First-principles data

isolated neutral Rh–Bi atom pair, lowest electronic state found, relative to the separated-atom limit | scalar-relativistic ωB97M-V (remark: not checked against measurements; lacks spin-orbit coupling, which matters here) | interaction energy (2 Å apart): 1.087 eV | interaction energy (2.2 Å apart): -0.921 eV | interaction energy (2.4 Å apart): -1.685 eV
TiSi2 (titanium disilicide) (Fddd), Sn-on-Ti substitution | RPBE on r2SCAN geometries (remark: not checked against measurements) | solution energy (against bulk Sn and bulk Ti): 4.54 eV
BaPd2As2 (P4/mmm), r2SCAN structure | r2SCAN+SOC + Boltzmann transport with a constant mean free path (remark: not checked against measurements) | transverse orbital magnetoresistance Δρ/ρ (averaged over three axes, with field times mean free path at 100 T nm): 0.68 % | transverse orbital magnetoresistance Δρ/ρ (averaged over three axes, with field times mean free path at 1000 T nm): 17 % | longitudinal orbital magnetoresistance Δρ/ρ (averaged over three axes, with field times mean free path at 100 T nm): 0.15 % | longitudinal orbital magnetoresistance Δρ/ρ (averaged over three axes, with field times mean free path at 1000 T nm): 3.0 %
the gas-phase dissociation GaO(OH) → GaO + OH | B2GP-PLYP-D3(BJ)//ωB97X-D3(BJ) (remark: not checked against measurements) | bond dissociation energy at 0 K: 3.98 eV
amorphous In-Ga-Zn oxide (In:Ga:Zn = 4:2:3), In atom (neighbours O at 2.09, 2.09, 2.12, 2.17 and 2.20 Å; nearest metal In at 3.05 Å; 2.41 Å from the defect) at interstitial H (charge +1; as a hydroxyl; nearest metals Zn at 2.4 Å, In at 2.4 Å, In at 2.7 Å, In at 2.8 Å and In at 3.0 Å) | r2SCAN ΔSCF (remark: not checked against measurements; a learned potential made the glass; without the cell's charged background, about 0.2 eV higher per unit of positive charge) | core-level In 3d binding-energy shift (relative to its element's mean in the defect-free film): -0.23 eV
La-doped wurtzite GaN with La on 16.7% of cation sites, (0001) film, +3% epitaxial strain, one Ga40La8N48 SQS supercell | HSE06 on r2SCAN+rVV10 geometries (remark: this method missed its lab check) | calculated band gap (counting any defect levels): 2.39 eV
amorphous In2O3, In atom (bonded to 5 O at 2.09 to 2.17 Å) (the higher in coupling of 2 such), quenched sample no. 3, free of defects | DFT-r2SCAN (remark: such values missed their lab check, which had only other elements; a learned potential made the glass) | quadrupole coupling C_Q of ¹¹⁵In: 128 MHz | field-gradient asymmetry η: 0.81
the gas-phase ion-pair formation e⁻ + SiH(NH2)2 → Si(NH2)2⁺ + H⁻ + e⁻ | B2GP-PLYP-D3(BJ)//ωB97X-D3(BJ) (remark: not checked against measurements) | thermochemical threshold energy at 0 K: 9.32 eV
m-hafnium(IV) oxide, W-on-Hf substitution, lowest-energy configuration for each charge state | DD-r2SCAN (remark: not checked against measurements) | transition level above valence band (+2/+1): 3.14 eV | pressure coefficient of the transition level's height above the valence band (+2/+1): 9 meV/GPa | pressure coefficient of the transition level's depth below the conduction band (+2/+1): -1 meV/GPa
α-cristobalite SiO2(101) slab with single (Q3) silanols at a coverage of 4.9 nm⁻², C atom (bonded to H, 2 C and La; one of 12 alike) of intact adsorbed La(iPrCp)3, adsorbed at a surface density of 0.61 × 10¹⁴ per cm² | HSE06 ΔSCF on r2SCAN+rVV10 geometries (remark: its lab check passed, but had no case like this; less sure, as electrons probably drifted into a level that the hole pulls down) | core-level C 1s binding energy (from the vacuum level of the adsorbate-free surface, calibrated to one measured line): 288.82 eV
gaseous Zr(iBu)Cl3 | PBE0-D3(BJ) | dipole moment: 2.98 D | HOMO energy: -7.76 eV | calculated HOMO-LUMO gap: 5.58 eV | zero-point energy: 324.7 kJ/mol | standard entropy at 298 K: 465 J/(mol K) | harmonic wavenumber of the strongest infrared band: 405 cm-1
clean Si(001)-2×1, strained by −3.0% in its plane, reaction SiHCl3(g) → SiHCl2* + Cl* (dissociative adsorption; the two halves go to the two atoms of one dimer) at whichever two nearby dimer atoms give the lowest path (bare Si and bare Si), 2.22 nm² cell | HSE06-D3(BJ)//r2SCAN+rVV10 (remark: r2SCAN+rVV10 missed its lab check on barriers) | activation barrier (from the adsorbed state): 0.15 eV | transition-state energy (relative to the separated reactants): -0.43 eV | reverse barrier: 2.21 eV | overall barrier (largest rise from any state to a later one): 0.15 eV
aqueous half-reaction [MoOF2(OH)2]⁻ + H2O + e⁻ ⇌ [MoF2(OH)4]²⁻ | LC-ωPBE-D3(BJ)/SMD//B3LYP-D4 with no outer waters and a literature proton hydration energy (remark: the same calculation in ωB97M-V/SMD missed its lab check; the method's mean absolute error on like measurements is 0.44 V) | standard reduction potential vs SHE: -1.23 V
the gas-phase ion-pair formation e⁻ + SiF → Si⁺ + F⁻ + e⁻ | CCSD(T)//ωB97X-D3(BJ) (remark: not checked against measurements) | thermochemical threshold energy at 0 K: 10.82 eV
gaseous BOCl2, name: dichlorooxoboron | ωB97M-V//ωB97X-D3(BJ) | O 2p share of the extra electron's orbital in the relaxed anion: 73 % | Cl 3p share of the extra electron's orbital in the relaxed anion: 24 % | root-mean-square radius of the extra electron's orbital in the relaxed anion: 1.6 Å
amorphous ZrSiO4, reaction Zr-O + H2O → Zr-OH + H-O of one molecule with one Zr-O bond, at one 1.99 Å bond picked as typical, with the attacked Zr bonded to 8 O, and the leaving O to 1 Si and 1 Zr at an angle of 160° to the bond | r2SCAN+rVV10 (remark: not checked against measurements; a learned potential made the glass; other bonds change too; the search is unsure in glasses with a metal) | energy of the molecule beside the bond before it reacts (relative to the free gas and the empty glass): -0.98 eV